We ran HSE06 hybrid DFT on Ti replacing Al (Ti_Al) in rhombohedral LaAlO3 (#167) and found that its distance from the Ti atom to its nearest neighbour, O (charge +1) is 1.93 Å, its displacement of the Ti atom from the lattice site (charge +1) is 0.00 Å, its distance from the Ti atom to its nearest neighbour, O (charge 0) is 1.97 Å, its displacement of the Ti atom from the lattice site (charge 0) is 0.00 Å, its distance from the Ti atom to its nearest neighbour, O (charge -1) is 2.03 Å and its displacement of the Ti atom from the lattice site (charge -1) is 0.00 Å.